| formula | space group | case | functional | remark | result |
|---|---|---|---|---|---|
| dissociation of adsorbed Al(CH3)2Cl into adsorbed Al(CH3)Cl and CH3 on mixed Al/Co-terminated CoAl(110) precovered with 14.3 aluminum atoms per nm² | - | 0.91 nm² cell | harmonic transition-state theory on RPBE//rev-vdW-DF2 | it may split as it lands; may be too fast, as any rise to the separated fragments isn't counted | log10 of the forward rate constant in s⁻¹ at 200 °C 13.0; log10 of the forward rate constant in s⁻¹ at 300 °C 13.1; log10 of the forward rate constant in s⁻¹ at 400 °C 13.1 |
| MoSi2 (molybdenum disilicide) | I4/mmm, #139 | vacancy-mediated migration of vanadium, on Mo's site, paired with a vacancy of Mo | r2SCAN | - | Bader charge on V at the saddle point 0.84 e; m_V at the TS 0.01 μB; relaxation volume at the saddle point 5.1 Å3; closest V-Si contact in the saddle-point configuration 2.43 Å |
| ordered Hf0.5Zr0.5O2 | Pc, #7 | N_O center, on the O site with 2 Hf + 1 Zr neighbours at a mean 2.11 Å, net spin 1 μB at charge +2 and 0 μB at charge +1, in a metastable form at charge +1 | r2SCAN | the host also self-traps holes; from an extrapolated curve; such barriers missed their lab check, and real ones can be far lower | hole capture barrier Eb (classical, CCD, initial charge state q = +1) 0.01 eV |
| gaseous FeCpMe(CO)2 | - | name: dicarbonyl(cyclopentadienyl)(methyl)iron | ωB97M-V//ωB97X-D3(BJ) | not checked against measurements | first vertical ionization energy 7.57 eV; ionization energy (adiabatic) 7.23 eV; vertical detachment energy of the anion 0.79 eV |
| reaction chd* → cyclo[CH2CHCHCHCHCH]* + H* on Ru(0001) precovered with 1.3 dmbd per nm² | - | 1.59 nm² cell, chd: 1,3-cyclohexadiene, dmbd: 2,3-dimethylbutadiene | RPBE//rev-vdW-DF2 | any barrier to entering the layer is left out | ETS relative to the gas-phase reactant -0.20 eV |
| (NH2)_Te in free-standing monolayer 2H-MoTe2 | - | - | rev-vdW-DF2 | - | lowest-energy charge state for a mid-gap Fermi level 1 e |
| alpha-quartz silica | - | Mg_Si-S_O pair, in its lowest form at each charge | r2SCAN | not checked against measurements | lowest principal value of the force dipole tensor at defect charge q = -2, Fermi level at the top of the valence band (positive when it dilates the crystal) 3.8 eV; elastic dipole tensor, middle principal component, q = -2, EF at VBM, positive if the defect expands the lattice 6.1 eV; maximum principal elastic dipole, charge -2, EF − E_VBM = 0 (positive for expansion) 15.2 eV |
| vacancy-compensated Sc-doped Pca2₁ HfO2, Sc on 12.5% of cation sites and vacancies on 3.12% of O sites | - | (111) film at 0% biaxial strain, one quasi-random Hf28Sc4O62 cell, uniform polarization reversal with oxygen crossing the cation planes, through Pbcm | r²SCAN+rVV10 | not checked against measurements | ferroelectric switching barrier 159.7 meV per formula unit; energy of the polarization-reversed state with respect to the starting state, for a fixed dopant arrangement 7.0 meV per formula unit; spontaneous polarization Ps (half the switched charge along c) 70.3 μC/cm²; projection of the spontaneous electric polarisation onto the film normal 40.9 μC/cm² |